At the DFT (r2SCAN) level, LaMgAuIn (F-43m) (remark: metallic, and in good metals electrons carry most of the heat) shows a bulk over shear modulus of 4.75, a longitudinal sound speed of 3.20 km/s, a transverse sound speed of 1.30 km/s, a mean sound speed of 1.47 km/s, a Debye temperature of 150 K and a minimum lattice thermal conductivity of 0.38 W/(m K).